Calculated properties

Ge5Si3C2 (Cm), point defect Sb_Ge (site 1 of 5), 10% Sb doping by r2SCAN → DOS within ~0.4 eV of E_F 0.099 states/eV per atom
InGa3P2Sb2 (Cm) by PBEsol → DOS within ~0.4 eV of E_F 0.045 states/eV per atom, alloy formation enthalpy from the R3m parent compounds In2PSb and Ga2PSb -0.407 meV per atom
TaTi2SnSe8 (P2/m) by PBE+D3(BJ) → DOS within ~0.4 eV of E_F 0.362 states/eV per atom
Zr2S2SeTe (P3m1), point defect V_Te^×, 24-atom simulation cell by PBE+D3(BJ) → DOS within ~0.4 eV of E_F 0.465 states/eV per atom
epsilon-Ag3Sn, point defect In_Sn, 25% In doping by RPBE → DOS within ~0.4 eV of E_F 0.271 states/eV per atom
A15 Zr3Au by RPBE → DOS within ~0.4 eV of E_F 0.972 states/eV per atom
MoP (P6_3/mmc), point defect C_P, 25% C doping by WC → DOS within ~0.4 eV of E_F 0.427 states/eV per atom
D03 Cu3Al by PBE → DOS within ~0.4 eV of E_F 0.298 states/eV per atom